DFT results

[DFT-PBEsol] orthorhombic GaInBP3 (Imm2) (remark: doubtful: the gap is so narrow that the bands may be inverted): hole effective mass (harmonic mean over directions) = 0.206 m₀
[M11-L] RbRhTe2 (R-3m) (remark: doubtful): hole effective mass (harmonic mean over directions) = 0.926 m₀
[DFT-r2SCAN] hexagonal MgLiSb (P63mc): hole effective mass (harmonic mean over directions) = 0.310 m₀
[DFT-r2SCAN] tetragonal NaCsS (P42/mmc): hole effective mass (harmonic mean over directions) = 1.946 m₀
[r2SCAN+D3(BJ)-ATM] trigonal Y2La4O9 (P-3m1): hole effective mass (harmonic mean over directions) = 2.132 m₀
[DFT (LDA)] orthorhombic MgCaS2 (Cmcm) (remark: doubtful): hole effective mass (harmonic mean over directions) = 0.819 m₀
[TASK] monoclinic RbHI2 (C2/c): hole effective mass (harmonic mean over directions) = 0.963 m₀
[DFT-r2SCAN] trigonal ZrAu2Cl6 (P-3m1): hole effective mass (harmonic mean over directions) = 0.830 m₀, highest Γ-point phonon frequency of the simulation cell = 349.9 cm⁻¹
[DFT-PBEsol] Mg2Pb4TeSSe4 (C2/m): hole effective mass (harmonic mean over directions) = 0.198 m₀
[TASK] LiIrO2 (P-3m1) (remark: doubtful): hole effective mass (harmonic mean over directions) = 1.872 m₀
[optB88-vdW] monoclinic PtPdGe2S4Se2 (Cm): hole effective mass (harmonic mean over directions) = 1.135 m₀, mixing energy relative to PtGeS2Se and PdGeS2Se in the C2/m structure = -0.796 meV atom⁻¹
[DFT (LDA)] tetragonal SnGe3Si6 (I-4m2) (remark: doubtful: the gap is so narrow that the bands may be inverted): hole effective mass (harmonic mean over directions) = 0.171 m₀
[r2SCAN+D3(BJ)] orthorhombic ZnCdMg2Te4 (Amm2): hole effective mass (harmonic mean over directions) = 0.391 m₀
[DFT-PBEsol] RbZn2AlS4 (I-42m) (remark: doubtful): hole effective mass (harmonic mean over directions) = 1.692 m₀
[DFT-PBEsol] tetragonal AlInLi2Se4 (I-4): hole effective mass (harmonic mean over directions) = 0.579 m₀, G_VRH = 15.04 GPa, Young's modulus (Voigt–Reuss–Hill average) = 39.62 GPa, elastic modulus C11 = 48.23 GPa, elastic modulus C12 = 25.87 GPa, elastic modulus C13 = 31.99 GPa
[r2SCAN+D4] tetragonal GaCuBe2S4 (I-42m): hole effective mass (harmonic mean over directions) = 0.644 m₀
[optB88-vdW] InGa2Al2P5 (R3m): hole effective mass (harmonic mean over directions) = 0.304 m₀
[WC] trigonal NaGeO6I (P312) (remark: doubtful): hole effective mass (harmonic mean over directions) = 6.055 m₀
[r2SCAN+rVV10] orthorhombic SnMg4Se5 (Immm): hole effective mass (harmonic mean over directions) = 0.215 m₀
[BLYP] hexagonal CsBrF2 (P63/mmc) (remark: doubtful: it relaxed to a cell whose proportions differ from the given one's by over 8%): hole effective mass (harmonic mean over directions) = 4.149 m₀, G_VRH = 1.71 GPa, Young's modulus (Voigt–Reuss–Hill average) = 4.89 GPa, elastic modulus C11 = 16.38 GPa, elastic modulus C12 = 10.11 GPa
[DFT-r2SCAN] monoclinic InBiSe3 (P21/m): hole effective mass (harmonic mean over directions) = 0.542 m₀, highest Γ-point phonon frequency of the simulation cell = 198.6 cm⁻¹
[DFT-PBEsol] orthorhombic Sn2LaKO6 (Imm2): hole effective mass (harmonic mean over directions) = 1.637 m₀
[DFT-r2SCAN] Mg3ZnSi2O8 (P-3m1) (remark: doubtful): hole effective mass (harmonic mean over directions) = 1.963 m₀
[mBJ] BaSrWMoO8 (I-4) (remark: doubtful): hole effective mass (harmonic mean over directions) = 3.158 m₀